Calculated properties

At the r²SCAN level, SrAl₂As₂ in P2/m, no. 10 shows a C44 of 28.3 GPa, a C55 of 34.8 GPa, a C66 of 58.1 GPa, a C15 of 0.0 GPa, a C25 of 4.1 GPa and a C35 of 3.0 GPa.

According to r²SCAN, Mg₃NiRh₂Zn₃ in P-62m, no. 189 has a C11 of 175 GPa, a C12 of 93.9 GPa, a C13 of 82.0 GPa, a C33 of 117 GPa and a C44 of 35.7 GPa.

At the r2SCAN+rVV10 level, Li2CeBr6 in P-31m shows a C11 of 37.1 GPa, a C12 of 11.9 GPa, a C13 of 7.0 GPa, a C33 of 23.0 GPa, a C44 of 5.3 GPa and a C15 of 1.5 GPa.

According to r2SCAN+rVV10, K₂CaZr(C₂O₄)₄·8H₂O in I-4, no. 82 has a C16 of -2.9 GPa.

At the r²SCAN level, Y₄Ir₂In₅ in P2/m, no. 10 shows a C44 of 42.7 GPa, a C55 of 32.2 GPa, a C66 of 39.4 GPa, a C15 of -8.4 GPa, a C25 of -0.7 GPa and a C35 of 3.5 GPa.

According to r²SCAN, AuSbO3 in C2/m has a C46 of 2.2 GPa.

According to r²SCAN, hexagonal gadolinium trihydroxide has a C11 of 112 GPa, a C12 of 46.5 GPa, a C13 of 59.3 GPa, a C33 of 173 GPa and a C44 of 25.3 GPa.

At the r²SCAN level, PtIn₃ in Cmcm, no. 63 shows a C11 of 107 GPa, a C12 of 75.1 GPa, a C13 of 73.6 GPa, a C22 of 161 GPa, a C23 of 58.1 GPa and a C33 of 122 GPa.